a free-standing (110) film of 8 cation layers cut from monoclinic (P21/c) ZrO2, with 3 HF taken up on each face per 39 Å² cell
functional: r2SCAN+rVV10
remark: not checked against measurements
mean bond length in cation layer 1 (counted from the surface, mean of both faces): 2.112 Å
mean bond length in cation layer 2 (counted from the surface, mean of both faces): 2.136 Å
mean bond length in cation layer 3 (counted from the surface, mean of both faces): 2.145 Å
mean bond length in cation layer 4 (counted from the surface, mean of both faces): 2.144 Å

a free-standing (111) film of 5 cation layers cut from polar orthorhombic (Pca21) Hf0.5Zr0.5O2, polar axis c, Hf and Zr in alternate planes, at +1.5% biaxial strain, with 1 × (OH⁻ added on the positive face and H⁺ added on the negative face) per 47 Å² cell
functional: r2SCAN+rVV10
remark: not checked against measurements
mean bond length in cation layer 1 (counted from the polarization's positive face): 2.138 Å
mean bond length in cation layer 2 (counted from the polarization's positive face): 2.146 Å
mean bond length in cation layer 3 (counted from the polarization's positive face): 2.148 Å
mean bond length in cation layer 4 (counted from the polarization's positive face): 2.147 Å
mean bond length in cation layer 5 (counted from the polarization's positive face): 2.127 Å

substrate-free HfO2 film 4 cation layers thick, cut parallel to the (001) plane of the monoclinic P21/c crystal, lattice relaxed parallel to the surface, original as-cut areas, both faces bare
functional: r2SCAN+rVV10
remark: not checked against measurements; the film left that phase as it relaxed, and what it became depends on the search
mean bond length in cation layer 1 (counted from the surface, mean of both faces): 2.060 Å
mean bond length in cation layer 2 (counted from the surface, mean of both faces): 2.102 Å

a free-standing (110) film of 4 cation layers cut from rutile (P42/mnm) TiO2, 2×1 cell, with 2 HF taken up on each face per 38 Å² cell
functional: r2SCAN+rVV10
remark: not checked against measurements
mean bond length in cation layer 1 (counted from the surface, mean of both faces): 1.936 Å
mean bond length in cation layer 2 (counted from the surface, mean of both faces): 1.949 Å